Relaxed structures from a DFT study of these cases:
- bis(ethylcyclopentadienyl)ruthenium adsorbed on a full inhibitor layer of aniline (bound by aniline → aniline*; 3.3 per nm²) on amorphous HfO2 with 6.7 F per nm²
- the reaction [C6H6N]H* + Ru(EtCp)2 → [C6H6N]Ru(EtCp)* + EtCpH (Ru(EtCp)2 = bis(ethylcyclopentadienyl)ruthenium) at a full inhibitor layer of aniline (bound by aniline → aniline*; 3.3 per nm²) on amorphous HfO2 with 6.7 F per nm²
- the reaction Ru(EtCp)2 → Ru(EtCp)* + EtCp* (Ru(EtCp)2 = bis(ethylcyclopentadienyl)ruthenium) at a full inhibitor layer of aniline (bound by aniline → aniline*; 3.3 per nm²) on amorphous HfO2 with 6.7 F per nm²
- bis(ethylcyclopentadienyl)ruthenium adsorbed on a full inhibitor layer of aniline (bound by aniline → aniline*; 3.3 per nm²), less one molecule per cell, on amorphous HfO2 with 6.7 F per nm²
- the reaction [C6H6N]H* + Ru(EtCp)2 → [C6H6N]Ru(EtCp)* + EtCpH (Ru(EtCp)2 = bis(ethylcyclopentadienyl)ruthenium) at a full inhibitor layer of aniline (bound by aniline → aniline*; 3.3 per nm²), less one molecule per cell, on amorphous HfO2 with 6.7 F per nm²

They can include metastable forms and reference structures, such as a clean host or a free molecule. Learned potentials proposed many of the starting structures, and made any amorphous part.

A slab (C32F8H45Hf28N3O55Ru), relaxed in r2SCAN+rVV10 with the first 49 atoms held:
172
Lattice="11.0452 0 0 -0.3012 10.8186 0 0 0 32.5" pbc="T T F"
H 3.936 6.808 6
O 4.147 7.473 6.655
H 0.503 1.544 7.021
H 2.618 3.776 7.005
O 1.034 0.885 7.479
O 1.971 3.436 7.627
H 6.892 8.544 7.691
O 1.544 9.102 7.869
O 9.528 8.735 8.066
Hf 3.057 7.979 8.209
H 4.377 10.627 8.22
O 2.018 6.307 8.3
O 4.565 9.685 8.312
O 6.901 8.257 8.61
Hf -0.088 9.996 8.559
O 10.165 4.413 8.75
Hf 2.333 1.742 8.914
O 4.261 1.958 8.916
Hf 1.026 4.792 8.981
H 6.879 6.044 8.958
O 9.872 0.572 9.287
O 6.962 5.309 9.578
O 7.571 2.533 9.751
Hf 8.725 8.243 9.782
O 1.72 0.124 9.932
Hf 5.617 9.168 10.042
O 1.548 3.061 10.13
Hf 8.717 4.309 10.109
O 3.958 7.954 10.117
Hf 5.618 2.347 10.356
O 9.403 6.454 10.389
O 10.53 9.066 10.431
O 5.564 0.263 10.567
Hf 8.797 1.012 10.78
O 7.66 9.826 10.836
O 0.983 5.385 10.872
O 5.046 4.194 10.951
O 6.887 7.56 10.973
O 9.74 2.813 11.216
Hf 6.206 5.764 11.69
O 1.466 8.172 11.661
Hf 0.733 10.249 11.7
Hf -0.152 6.857 11.828
Hf 0.517 3.438 11.92
O 7.726 4.499 11.956
O 4.279 2.079 12.061
O 6.846 1.814 12.203
Hf 3.387 7.977 12.179
O 5.192 9.052 12.168
O 9.969 0.183 12.25
O 0.992 1.506 12.359
O 4.178 6.148 12.366
O 10.294 5.044 12.616
O 2.785 10.193 12.578
Hf 5.156 0.307 12.653
Hf 7.383 8.729 12.742
Hf 4.028 3.963 12.803
O 9.409 8.125 12.794
O 2.041 4.131 13.203
O 6.876 6.841 13.361
O 6.685 10.464 13.542
Hf 7.382 3.166 13.62
O 5.775 4.38 13.634
O 0.433 9.9 13.72
O 0.384 6.864 13.93
Hf 10.739 1.068 13.986
O -0.045 3.148 14.25
O 2.97 8.12 14.242
O 8.806 1.773 14.295
O 4.405 0.222 14.553
O 3.787 2.827 14.568
Hf 10.281 5.12 14.6
Hf 10.133 8.59 14.74
Hf 2.228 10.128 14.744
O 8.29 4.731 14.756
O 7.894 8.653 14.899
O 1.534 1.198 15.049
Hf 1.903 3.324 15.138
Hf 7.84 0.213 15.243
O 6.467 1.907 15.19
Hf 7.475 6.6 15.212
O 9.567 10.49 15.319
Hf 1.89 6.862 15.385
O 3.326 5.302 15.471
O 9.476 6.809 15.631
F 5.451 7.128 15.602
O 0.843 5.036 15.828
Hf 4.614 1.677 15.949
O 0.929 8.624 15.871
F 6.112 10.42 16.552
F 5.202 3.738 16.73
F 3.039 10.782 16.661
F 2.86 2.662 16.89
Hf 4.604 5.682 16.907
F 6.768 5.687 16.964
F 2.962 7.122 17.156
H 4.997 8.44 17.343
H 9.361 0.143 17.523
N 8.699 0.913 17.45
H 7.654 3.385 17.538
H 7.76 7.61 17.706
C 9.388 2.126 17.8
C 8.686 3.326 17.87
H 0.26 1.164 17.995
H 7.983 0.708 18.144
C 10.75 2.093 18.099
H 5.62 0.438 18.168
N 5.369 1.428 18.192
H 6.243 1.948 18.164
N 5.134 7.883 18.189
C 9.329 4.47 18.336
H 8.77 5.395 18.409
C 0.343 3.247 18.543
C 7.533 8.285 18.518
C 10.672 4.428 18.691
F 4.017 5.164 18.66
H 4.272 7.968 18.723
H 2.842 0.897 18.779
H 1.401 3.22 18.769
H 9.595 8.764 18.845
C 6.213 8.481 18.918
H 0.781 7.443 19.023
H 0.13 5.315 19.055
C 8.573 8.934 19.166
C 4.696 1.744 19.426
C 3.372 1.365 19.6
H 2.33 9.511 19.715
C 0.78 7.923 19.991
C 5.953 9.323 19.999
C 8.312 9.785 20.236
H 6.417 2.697 20.29
H 4.926 9.48 20.317
C 5.388 2.385 20.448
C 1.615 9.022 20.36
H 2.9 4.779 20.544
C 6.998 9.969 20.655
H 9.13 10.282 20.743
C 2.752 1.606 20.82
H 4.762 6.682 20.772
H 1.715 1.319 20.949
C -0.049 7.606 21.112
H 10.248 6.827 21.151
C 3.035 5.415 21.401
C 4.02 6.441 21.519
H 6.777 10.625 21.49
C 4.763 2.616 21.665
Ru 2.024 7.324 21.684
C 1.306 9.376 21.71
C 3.447 2.214 21.858
C 0.277 8.497 22.188
H 1.775 10.161 22.284
H 5.298 3.124 22.458
C 2.289 5.385 22.618
H 4.987 8.874 22.622
H 2.959 2.407 22.805
H 1.467 4.721 22.84
C 3.882 7.064 22.802
H 8.679 9.109 22.948
H 6.645 7.078 23.136
H 9.731 10.479 23.307
C 4.76 8.124 23.384
C 2.811 6.396 23.481
C 10.689 8.541 23.543
C 9.47 9.462 23.61
H 10.397 7.528 23.833
C 6.066 7.548 23.934
H 4.215 8.642 24.179
H 0.393 8.868 24.269
H 6.682 8.328 24.385
H 2.458 6.634 24.474
H 9.07 9.506 24.624
H 5.866 6.789 24.694

A slab (C32F8H45Hf28N3O55Ru), relaxed in r2SCAN+rVV10 with the first 49 atoms held:
172
Lattice="11.0452 0 0 -0.3012 10.8186 0 0 0 32.5" pbc="T T F"
H 3.936 6.808 6
O 4.147 7.473 6.655
H 0.503 1.544 7.021
H 2.618 3.776 7.005
O 1.034 0.885 7.479
O 1.971 3.436 7.627
H 6.892 8.544 7.691
O 1.544 9.102 7.869
O 9.528 8.735 8.066
Hf 3.057 7.979 8.209
H 4.377 10.627 8.22
O 2.018 6.307 8.3
O 4.565 9.685 8.312
O 6.901 8.257 8.61
Hf -0.088 9.996 8.559
O 10.165 4.413 8.75
Hf 2.333 1.742 8.914
O 4.261 1.958 8.916
Hf 1.026 4.792 8.981
H 6.879 6.044 8.958
O 9.872 0.572 9.287
O 6.962 5.309 9.578
O 7.571 2.533 9.751
Hf 8.725 8.243 9.782
O 1.72 0.124 9.932
Hf 5.617 9.168 10.042
O 1.548 3.061 10.13
Hf 8.717 4.309 10.109
O 3.958 7.954 10.117
Hf 5.618 2.347 10.356
O 9.403 6.454 10.389
O 10.53 9.066 10.431
O 5.564 0.263 10.567
Hf 8.797 1.012 10.78
O 7.66 9.826 10.836
O 0.983 5.385 10.872
O 5.046 4.194 10.951
O 6.887 7.56 10.973
O 9.74 2.813 11.216
Hf 6.206 5.764 11.69
O 1.466 8.172 11.661
Hf 0.733 10.249 11.7
Hf -0.152 6.857 11.828
Hf 0.517 3.438 11.92
O 7.726 4.499 11.956
O 4.279 2.079 12.061
O 6.846 1.814 12.203
Hf 3.387 7.977 12.179
O 5.192 9.052 12.168
O 9.946 0.185 12.261
O 0.978 1.498 12.354
O 4.174 6.145 12.359
Hf 5.187 0.319 12.648
O 10.3 5.045 12.623
O 2.764 10.18 12.558
Hf 4.038 3.956 12.816
O 9.391 8.109 12.809
Hf 7.369 8.731 12.763
O 2.051 4.098 13.196
O 6.814 6.86 13.398
Hf 7.385 3.182 13.618
O 5.784 4.396 13.64
O 6.691 10.465 13.592
O 0.407 9.884 13.717
O 0.393 6.863 13.937
Hf 10.725 1.059 13.987
O -0.051 3.14 14.24
O 2.984 8.111 14.238
O 8.801 1.779 14.329
O 4.378 0.192 14.506
O 3.811 2.789 14.568
Hf 10.296 5.116 14.606
O 8.294 4.748 14.74
Hf 10.121 8.585 14.744
Hf 2.216 10.1 14.713
O 7.88 8.639 14.925
O 1.524 1.18 15.024
O 6.457 1.95 15.12
Hf 1.914 3.265 15.112
Hf 7.462 6.605 15.24
Hf 7.836 0.273 15.292
O 9.547 10.494 15.324
O 3.395 5.305 15.392
Hf 1.919 6.857 15.386
O 9.478 6.802 15.644
O 0.906 5.028 15.786
Hf 4.634 1.569 15.939
F 5.486 7.167 15.874
O 0.935 8.602 15.868
F 5.852 10.721 16.488
F 2.982 10.713 16.603
F 2.903 2.601 16.845
F 5.299 3.617 16.767
Hf 4.586 5.512 16.896
F 6.808 5.606 16.979
H 8.534 9.57 17.147
F 3.042 7.078 17.17
H 7.9 3.712 17.344
N 8.384 1.104 17.614
H 7.491 1.593 17.557
C 8.921 3.486 17.63
C 9.338 2.149 17.686
H 8.344 7.939 17.784
H 0.005 0.869 17.912
C 10.689 1.888 17.941
C 9.777 4.512 18.011
H 9.419 5.535 17.983
C 8.298 9.014 18.046
H 10.76 7.296 18.135
H 0.006 9.746 18.074
H 6.072 9.52 18.191
N 4.888 1.53 18.341
C 0.488 2.917 18.341
C 0.03 4.229 18.422
F 3.613 4.76 18.423
H 5.815 1.117 18.475
H 4.956 2.536 18.483
H 5.721 7.639 18.511
H 1.515 2.692 18.585
H 0.707 5.02 18.721
C 7.007 9.41 18.718
H 3.976 9.778 18.657
N 5.138 6.868 18.825
H 1.245 7.779 18.84
H 4.206 7.222 19.015
C 0.163 7.823 18.979
C 10.735 9.281 19.011
C 9.252 9.361 19.163
C 4.024 0.976 19.331
H 7.724 6.462 19.264
C 3.575 10.414 19.437
H 6.977 3.041 19.579
Ru 8.194 0.335 19.758
H 0.182 9.822 19.825
H -0.105 7.291 19.898
C 5.707 6.223 19.957
H 3.519 2.894 20.14
H 9.611 2.924 20.123
C 7.09 6.089 20.058
C 7.147 9.2 20.112
C 3.416 1.819 20.256
C 7.437 2.358 20.279
C 8.559 9.192 20.38
C 2.892 9.881 20.521
C 8.843 2.316 20.576
H 2.783 8.806 20.612
H 6.353 9.089 20.837
H 3.811 5.778 20.856
C 4.888 5.704 20.959
H 5.716 1.224 21.145
C 6.777 1.416 21.102
H 8.728 5.378 21.23
C 7.65 5.478 21.171
C 2.725 1.276 21.332
H 0.106 1.066 21.427
H 9.01 9.095 21.358
C 2.331 10.716 21.484
C 9.062 1.329 21.56
C 7.782 0.76 21.875
H 2.274 1.94 22.06
C 5.457 5.08 22.061
C 10.371 1 22.188
C 6.838 4.973 22.18
H 1.806 10.293 22.333
H 10.061 10.785 22.547
H 7.31 10.782 22.586
H 4.813 4.674 22.833
H 10.765 2.975 22.996
H 7.277 4.48 23.039
C 10.689 1.944 23.349
H 0.589 1.675 23.824
H 9.908 1.907 24.111

A slab (C25F8H35Hf28N3O55Ru), relaxed in r2SCAN+rVV10 with the first 49 atoms held:
155
Lattice="11.0452 0 0 -0.3012 10.8186 0 0 0 32.5" pbc="T T F"
H 3.936 6.808 6
O 4.147 7.473 6.655
H 0.503 1.544 7.021
H 2.618 3.776 7.005
O 1.034 0.885 7.479
O 1.971 3.436 7.627
H 6.892 8.544 7.691
O 1.544 9.102 7.869
O 9.528 8.735 8.066
Hf 3.057 7.979 8.209
H 4.377 10.627 8.22
O 2.018 6.307 8.3
O 4.565 9.685 8.312
O 6.901 8.257 8.61
Hf -0.088 9.996 8.559
O 10.165 4.413 8.75
Hf 2.333 1.742 8.914
O 4.261 1.958 8.916
Hf 1.026 4.792 8.981
H 6.879 6.044 8.958
O 9.872 0.572 9.287
O 6.962 5.309 9.578
O 7.571 2.533 9.751
Hf 8.725 8.243 9.782
O 1.72 0.124 9.932
Hf 5.617 9.168 10.042
O 1.548 3.061 10.13
Hf 8.717 4.309 10.109
O 3.958 7.954 10.117
Hf 5.618 2.347 10.356
O 9.403 6.454 10.389
O 10.53 9.066 10.431
O 5.564 0.263 10.567
Hf 8.797 1.012 10.78
O 7.66 9.826 10.836
O 0.983 5.385 10.872
O 5.046 4.194 10.951
O 6.887 7.56 10.973
O 9.74 2.813 11.216
Hf 6.206 5.764 11.69
O 1.466 8.172 11.661
Hf 0.733 10.249 11.7
Hf -0.152 6.857 11.828
Hf 0.517 3.438 11.92
O 7.726 4.499 11.956
O 4.279 2.079 12.061
O 6.846 1.814 12.203
Hf 3.387 7.977 12.179
O 5.192 9.052 12.168
O 9.963 0.18 12.251
O 0.985 1.504 12.36
O 4.176 6.148 12.36
Hf 5.19 0.323 12.65
O 10.303 5.047 12.622
O 2.758 10.177 12.563
Hf 4.034 3.956 12.813
O 9.404 8.107 12.821
Hf 7.377 8.724 12.758
O 2.045 4.114 13.206
O 6.842 6.85 13.402
O 6.692 10.462 13.548
Hf 7.386 3.183 13.61
O 5.78 4.401 13.631
O 0.405 9.888 13.727
Hf 10.73 1.062 13.984
O 0.412 6.859 13.951
O 8.802 1.767 14.276
O -0.049 3.143 14.257
O 2.981 8.108 14.252
O 4.376 0.187 14.506
O 3.796 2.789 14.56
Hf 10.312 5.12 14.606
O 8.32 4.73 14.75
Hf 2.218 10.104 14.714
Hf 10.127 8.585 14.763
O 7.89 8.658 14.929
O 1.516 1.192 15.039
O 6.43 1.937 15.058
Hf 1.919 3.277 15.126
Hf 7.835 0.261 15.249
Hf 7.489 6.603 15.248
O 3.39 5.3 15.443
Hf 1.925 6.859 15.42
O 9.546 10.502 15.352
O 9.489 6.8 15.646
O 0.892 5.026 15.836
Hf 4.637 1.587 15.933
F 5.519 7.167 15.864
O 0.939 8.606 15.892
F 5.871 10.698 16.467
F 2.969 10.764 16.596
F 5.268 3.613 16.715
F 2.905 2.642 16.868
Hf 4.641 5.543 16.904
F 6.817 5.494 16.9
N 8.269 1.43 17.247
H 7.53 2.132 17.196
F 3.091 7.066 17.212
H 10.694 0.307 17.396
C 9.433 2.073 17.65
H 6.486 9.193 17.618
H 8.881 9.826 17.633
H 8.644 4.091 17.658
C 10.573 1.25 17.915
C 9.499 3.47 17.911
C 7.193 8.624 18.209
N 5.033 1.547 18.314
C 8.53 9.014 18.277
H 4.13 9.792 18.259
H 6.005 1.224 18.354
C 10.643 4.007 18.446
C 0.671 1.85 18.491
H 5.012 2.542 18.523
H 1.556 1.24 18.629
F 3.936 4.847 18.605
H 10.706 5.08 18.587
H 4.789 7.848 18.608
N 5.42 7.066 18.75
C 0.705 3.195 18.77
C 6.766 7.492 18.894
C 9.46 8.261 18.993
H 10.504 8.552 19
H 1.615 3.65 19.143
Ru 8.735 0.639 19.202
C 3.802 10.274 19.171
C 4.285 0.829 19.3
H 5.086 6.521 19.537
C 7.684 6.752 19.64
C 9.021 7.136 19.682
H 3.012 8.499 20.073
H 7.358 5.859 20.165
C 3.173 9.566 20.185
H 6.938 2.573 20.298
H 9.723 6.541 20.253
C 3.798 1.495 20.42
H 3.922 2.571 20.495
C 7.582 1.746 20.567
H 5.905 10.775 20.581
C 7.193 0.372 20.703
C 8.982 1.844 20.892
H 9.582 2.743 20.855
C 8.062 10.467 21.095
C 9.464 0.536 21.246
H 0.512 0.822 21.188
H 8.119 9.393 21.21
C 2.731 10.219 21.331
C 3.182 0.778 21.437
H 10.761 9.98 21.437
C 10.835 0.195 21.713
H 2.252 9.66 22.126
H 2.821 1.3 22.315
C 10.984 0.379 23.225
H 10.796 1.416 23.51
H 0.945 0.114 23.556
H 9.973 10.57 23.768
